DFT results

Compound & Symmetry & Method & Remark & ΔE_mix vs. F-43m AlP and F-43m AlN [meV atom⁻¹] \\
\hline
Al4PN3 & #215 & HSE06 & doubtful: it includes the strain energy of another functional's geometry & 299.4 \\